First-principles data

We ran HSE06 on a carbon–fluorine defect pair (C<sub>i</sub>–F<sub>i</sub>) in Si-I (charge 0, spin 1/2, about Cs symmetry, nucleus: Si with 1 F at 1.66 Å, 1 C at 1.79 Å and 2 Si at 2.31 Å, 1.79 Å from the atom with the most spin) (remark: sensitive to the k-mesh; the isotropic part lacks core polarization) and found that its ²⁹Si isotropic hyperfine coupling constant is 41.5 MHz and its b(²⁹Si) (A∥ = a + 2b) is -0.42 MHz.

We ran HSE06 on a carbon–vacancy defect pair (C<sub>Si</sub>–V<sub>N</sub>) in β-Si<sub>3</sub>N<sub>4</sub> (charge -2, spin 1/2, on the N site with 3 Si at a mean 1.74 Å, about C1 symmetry, nucleus: Si with 4 N at 1.73 to 1.76 Å, 2.9 Å from the atom with the most spin) (remark: the isotropic part lacks core polarization) and found that its ²⁹Si isotropic hyperfine coupling constant is -22.8 MHz and its b(²⁹Si) (A∥ = a + 2b) is -2.27 MHz.

When a carbon–tin defect pair (C<sub>O</sub>–Sn<sub>Si</sub>) in quartz (SiO<sub>2</sub>) (P3<sub>2</sub>21, No. 154) (charge +1, spin 1/2, about C1 symmetry, nucleus: Si with 4 O at 1.60 to 1.68 Å, 2.87 Å from the atom with the most spin) is calculated with DD-PBE0 on HSE06 geometries (remark: this charge is never the stable one; the isotropic part lacks core polarization), the ²⁹Si isotropic hyperfine coupling constant is -15.1 MHz and the b(²⁹Si) (A∥ = a + 2b) is -2.06 MHz.

We ran HSE06 on a carbon vacancy in 4H-SiC (4H polytype, charge -1, spin 1/2, on the quasi-cubic site of C, about Cs symmetry, nucleus: Si with 3 C at 1.95 to 2.07 Å and 1 Si at 2.55 Å, 2.77 Å from the atom with the most spin) (remark: rough, as it's sensitive to the k-mesh; the isotropic part lacks core polarization) and found that its ²⁹Si isotropic hyperfine coupling constant is 16.8 MHz and its b(²⁹Si) (A∥ = a + 2b) is -3.49 MHz.